Simulation summary

Calculations on orthorhombic HfTiCN (Pmma, no. 51) with PET-MAD-S 1.6 (machine-learned potential) yield an E_f of -1.4 eV atom⁻¹.
Calculations on Co8Sn (I4/mmm) with PET-OMat-S (machine-learned potential) yield an E_f of 0.0 eV atom⁻¹.
Calculations on tetragonal In2Ga3As5 (I-4m2, no. 119) with BEEF-vdW yield an E_f of -0.3 eV atom⁻¹.
With DFT (PBEsol), we obtain for monoclinic Sr4Br3Cl5 (Pm, no. 6) an E_f of -2.5 eV atom⁻¹.
Calculations on monoclinic Ca2O2Br2Cl (Cm, no. 8) with DFT (r2SCAN) yield an E_f of -2.0 eV atom⁻¹.
Calculations on orthorhombic RbNa2F3 (Immm, no. 71) with RPA@r²SCAN (remark: doubtful: it includes the strain energy of another functional's geometry) yield an E_f of -2.9 eV atom⁻¹.
With BLYP, we obtain for tetragonal TiMoPt6 (P4/mmm, no. 123) (remark: doubtful: it includes the strain energy of another functional's geometry) an E_f of -0.4 eV atom⁻¹.
With GAM, we obtain for hexagonal HfZr2 (P-62m, no. 189) an E_f of 0.0 eV atom⁻¹.